orthorhombic TiNbSi4 (Amm2) (-4.5% (001) biaxial strain, out-of-plane dimension fixed) was studied in PBE, where its avg. NN distance rNN equals 2.424 Å, its shortest Si nearest-neighbour distance equals 2.356 Å and its longest center-to-vertex distance in the Si coordination polyhedron equals 2.746 Å.
tetragonal Tc2Al (I4/mmm) ([001] axis strained uniaxially by -2.25%) was studied in r²SCAN, where its lowest optical phonon frequency at Γ (imaginary shown as negative) equals 274.1 cm-1.
Within LAK, MnP-type FeAs (Pnma) (+0.75% biaxial strain in the (100) plane) (remark: doubtful) is found to have a density of states within about 0.2 eV of the Fermi energy of 0.078 states/eV per atom.
tetragonal AgSr2CBr (P4/mmm) was studied in PBE, where its formation energy per atom equals -0.4 eV atom⁻¹.
Within PBEsol, cubic LiPtIn2 (Fm-3m) (remark: without LO-TO splitting) is found to have a highest Γ-point phonon frequency of 314 cm-1.
Within PBEsol, tetragonal ordered In0.75Ga0.25P (I422) is found to have a formation energy per atom of 0.3 eV atom⁻¹.
Within EAM (force field), TiCu (R-3m) (remark: doubtful: it relaxed to a cell whose proportions differ from the given one's by over 8%) is found to have an elastic stiffness constant C44 of 32.57 GPa, a Poisson's ratio (Voigt–Reuss–Hill average) of 0.355, a polycrystalline longitudinal elastic wave velocity vl of 4.578 km s⁻¹, an aggregate shear-wave velocity VS of 2.171 km s⁻¹ and a Debye temperature (elastic) of 294.7 K. When Cu0.5Ti0.5 (alloy, amorphous) is measured, the Debye temperature is 326 K (calorimetric, melt-spun ribbon, from low-temperature T^3 term, pulse calorimetry). When TiCu (amorphous) is measured, the Poisson's ratio is 0.36 (293 K).
hexagonal CsYO2 (P63/mmc) was studied in PBE (remark: doubtful: it includes the strain energy of another functional's geometry), where its formation energy per atom equals -2.8 eV atom⁻¹.
tetragonal SnZnTe2 (I4/mcm) was studied in PBEsol, where its density of states within about 0.4 eV of the Fermi energy equals 0.516 states/eV per atom.
Within PBE+D3(BJ), trigonal SnPtSe4 (P3m1) is found to have a V/N of 23 Å³ per atom.
rhombohedral ordered Cd0.8Zn0.2S0.6Se0.4 (R3m) (under biaxial strain of +2.4% in the (0001) plane) was studied in Stillinger-Weber (force field), where its strain-induced change in total energy equals 11.75 meV/atom and its average in-plane stress (σxx + σyy)/2 (tensile > 0) equals 3.067 GPa.
monoclinic V2W3 (C2/m) was studied in PBEsol, where its computed bandgap energy equals 0.0 eV.
orthorhombic ordered Sn0.25Ge0.5Si0.25O2 (Cmm2) was studied in MACE-MPA-0 (machine-learned potential), where its V/N equals 10 Å³ per atom.
Within PBE+U, cubic Eu3Pd6Ge2 (Im-3m) is found to have a magnetization M of 2.0 μB/atom.
MoAg (Cmmm) was studied in PBE, where its density of states within about 0.2 eV of the Fermi energy equals 0.662 states/eV per atom and its ⟨vF⟩ equals 5.846 10⁵ m/s.
Within PBE+D3(BJ), trigonal ordered In0.5Ga0.5S0.5Se0.5 (P3m1) (under biaxial strain of +4.5% in the (0001) plane) is found to have a strain perpendicular to the (0001) plane of -3.013 %.